N on O's site in BaSrO2 (R-3m) was studied in the study of a defect (r²SCAN, against HSE06's band edges), where its defect formation energy at mid-gap under the most favorable growth conditions equals 1.29 eV.
Within the study of a defect (r²SCAN, against HSE06's band edges), a fluorine interstitial defect in Bi<sub>4</sub>Ti<sub>3</sub>O<sub>12</sub> (Pc) is found to have a defect formation energy at mid-gap under the most favorable growth conditions of 1.30 eV and an E<sub>f</sub>(F_i) at E<sub>F</sub> = E<sub>VBM</sub> + E<sub>g</sub>/2 with μ_F at its elemental value of -1.71 eV.
Li on Be's site in Be3N2 (Ia-3) was studied in the study of a defect (r²SCAN, against HSE06's band edges, with one trapped carrier's self-interaction removed), where its defect formation energy at mid-gap under the most favorable growth conditions equals 0.66 eV.
A hydrogen interstitial defect in tetragonal BaWO<sub>4</sub> was studied in the study of a defect (r²SCAN, against HSE06's band edges), where its defect formation energy at mid-gap under the most favorable growth conditions equals 1.22 eV.
Within the study of a defect (r²SCAN, against HSE06's band edges), nitrogen on the oxygen site in KTl<sub>7</sub>U<sub>2</sub>O<sub>10</sub> (P1) is found to have a defect formation energy at mid-gap under the most favorable growth conditions of 3.18 eV.
Within the study of a defect (r²SCAN, against HSE06's band edges), Si on Ga's site in GaP2O2N3 (Pbam) is found to have a defect formation energy at mid-gap under the most favorable growth conditions of 1.51 eV.
Ge on As's site in LiBeB5As (Cmce) was studied in the study of a defect (r²SCAN+rVV10, against HSE06's band edges), where its defect formation energy at mid-gap under the most favorable growth conditions equals 0.81 eV.
Interstitial F in CoGaAl2O6 (Pc) was studied in the study of a defect (r²SCAN, against HSE06's band edges), where its defect formation energy at mid-gap under the most favorable growth conditions equals 4.63 eV and its E<sub>f</sub>(F_i) at E<sub>F</sub> = E<sub>VBM</sub> + E<sub>g</sub>/2 with μ_F at its elemental value equals 1.84 eV.
Within the study of a defect (r²SCAN+rVV10, against HSE06's band edges), a hydrogen interstitial defect in MgBe<sub>3</sub>Te<sub>4</sub> (P-4m2) is found to have a defect formation energy at mid-gap under the most favorable growth conditions of 1.46 eV.
P on S's site in Zn2SeS (P-4m2) was studied in the study of a defect (r²SCAN, against HSE06's band edges, with one trapped carrier's self-interaction removed), where its defect formation energy at mid-gap under the most favorable growth conditions equals 0.50 eV.
Lithium on the zinc site in CsLaZnTe<sub>3</sub> (Cmcm) was studied in the study of a defect (r²SCAN, against HSE06's band edges, with one trapped carrier's self-interaction removed), where its defect formation energy at mid-gap under the most favorable growth conditions equals -0.13 eV.
A hydrogen interstitial defect in ZnSc<sub>2</sub>Se<sub>4</sub> (Pnma) was studied in the study of a defect (r²SCAN+rVV10, against HSE06's band edges), where its defect formation energy at mid-gap under the most favorable growth conditions equals 1.77 eV.
Sodium on the calcium site in Ca<sub>4</sub>CdO<sub>5</sub> (C2/m) was studied in the study of a defect (r²SCAN, against HSE06's band edges, with one trapped carrier's self-interaction removed), where its defect formation energy at mid-gap under the most favorable growth conditions equals -0.55 eV.
Within the study of a defect (r²SCAN+rVV10, against HSE06's band edges), a hydrogen interstitial defect in MgCdSi<sub>2</sub>As<sub>4</sub> (I-4) is found to have a defect formation energy at mid-gap under the most favorable growth conditions of 1.74 eV.
Within the study of a defect (r²SCAN, against HSE06's band edges), nitrogen on the oxygen site in ZrOSe (P2<sub>1</sub>3) is found to have a defect formation energy at mid-gap under the most favorable growth conditions of 0.50 eV.
A nickel interstitial defect in valentinite (Sb<sub>2</sub>O<sub>3</sub>) was studied in the study of a defect (r²SCAN, against HSE06's band edges), where its defect formation energy at mid-gap under the most favorable growth conditions equals 1.64 eV and its E<sub>f</sub>(Ni_i) at E<sub>F</sub> = E<sub>VBM</sub> + E<sub>g</sub>/2 with μ_Ni at its elemental value equals 1.34 eV.
Strontium on the sodium site in α-NaAlO<sub>2</sub> was studied in the study of a defect (r²SCAN, against HSE06's band edges), where its defect formation energy at mid-gap under the most favorable growth conditions equals 0.97 eV.
Within the study of a defect (r²SCAN, against HSE06's band edges), aluminum on the titanium site in Ti<sub>3</sub>O<sub>3</sub>N<sub>2</sub> (Amm2) is found to have a defect formation energy at mid-gap under the most favorable growth conditions of 1.68 eV.
Within the study of a defect (r²SCAN, against HSE06's band edges), a hydrogen interstitial defect in Sr<sub>3</sub>SiO<sub>5</sub> (P4/ncc) is found to have a defect formation energy at mid-gap under the most favorable growth conditions of 0.98 eV.
Within the study of a defect (r²SCAN, against HSE06's band edges), a copper interstitial defect in Sc<sub>4</sub>Hf<sub>3</sub>O<sub>12</sub> (R3) is found to have a defect formation energy at mid-gap under the most favorable growth conditions of 2.68 eV and an E<sub>f</sub>(Cu_i) at E<sub>F</sub> = E<sub>VBM</sub> + E<sub>g</sub>/2 with μ_Cu at its elemental value of 2.68 eV.
Within the study of a defect (r²SCAN, against HSE06's band edges), a hydrogen interstitial defect in Cs<sub>2</sub>GaAlTi<sub>2</sub>O<sub>8</sub> (P2<sub>1</sub>) is found to have a defect formation energy at mid-gap under the most favorable growth conditions of 0.74 eV.
A hydrogen interstitial defect in ZnAlSbTe (R3m) was studied in the study of a defect (r²SCAN, against HSE06's band edges), where its defect formation energy at mid-gap under the most favorable growth conditions equals 1.86 eV.
Iron on the aluminum site in CuZnAl<sub>2</sub>Si<sub>3</sub>BN<sub>8</sub> (Pc) was studied in the study of a defect (r²SCAN, against HSE06's band edges), where its defect formation energy at mid-gap under the most favorable growth conditions equals 0.17 eV.
Within the study of a defect (r²SCAN, against HSE06's band edges), interstitial H in BAs (R3m) is found to have a defect formation energy at mid-gap under the most favorable growth conditions of 3.09 eV.
A hydrogen interstitial defect in BeGaAsTe (R3m) was studied in the study of a defect (r²SCAN, against HSE06's band edges), where its defect formation energy at mid-gap under the most favorable growth conditions equals 2.01 eV.
Rb on Sr's site in Sr2TeSe (R-3m) was studied in the study of a defect (r²SCAN, against HSE06's band edges, with one trapped carrier's self-interaction removed), where its defect formation energy at mid-gap under the most favorable growth conditions equals 0.29 eV.
Within the study of a defect (r²SCAN+rVV10, against HSE06's band edges), cadmium on the indium site in TlInS<sub>2</sub>-III is found to have a defect formation energy at mid-gap under the most favorable growth conditions of 0.12 eV.
Within the study of a defect (r²SCAN+rVV10, against HSE06's band edges), a hydrogen interstitial defect in HgSn<sub>7</sub>S<sub>8</sub> (Pmc2<sub>1</sub>) is found to have a defect formation energy at mid-gap under the most favorable growth conditions of 0.89 eV.
Within the study of a defect (r²SCAN+rVV10, against HSE06's band edges, with one trapped carrier's self-interaction removed), antimony on the tellurium site in ordered CdTe<sub>0.8</sub>Se<sub>0.2</sub> (P3m1) is found to have a defect formation energy at mid-gap under the most favorable growth conditions of 0.87 eV.
Within the study of a defect (r²SCAN, against HSE06's band edges), a fluorine interstitial defect in MgSiO<sub>3</sub> ilmenite is found to have a defect formation energy at mid-gap under the most favorable growth conditions of 4.14 eV and an E<sub>f</sub>(F_i) at E<sub>F</sub> = E<sub>VBM</sub> + E<sub>g</sub>/2 with μ_F at its elemental value of 0.77 eV.
Within the study of a defect (r²SCAN+rVV10, against HSE06's band edges), interstitial H in CdBe4Te5 (I-4m2) is found to have a defect formation energy at mid-gap under the most favorable growth conditions of 1.59 eV.
A lithium interstitial defect in vaterite LuBO<sub>3</sub> (C2/c) was studied in the study of a defect (r²SCAN, against HSE06's band edges), where its defect formation energy at mid-gap under the most favorable growth conditions equals 0.47 eV and its E<sub>f</sub>(Li_i) at E<sub>F</sub> = E<sub>VBM</sub> + E<sub>g</sub>/2 with μ_Li at its elemental value equals -0.53 eV.